{"formula": "CaO", "sg": "Fm-3m, No. 225", "case": "under [100] uniaxial tensile stress", "xc": "DFT (r2SCAN)", "remark": "past the first instability in r2SCAN", "minimum Ca–O distance at maximum stress among atoms that are neighbors in the unstrained crystal [angstrom]": 2.34, "longest Ca-O distance at maximum stress among pairs that are neighbours in the undeformed lattice [angstrom]": 2.82}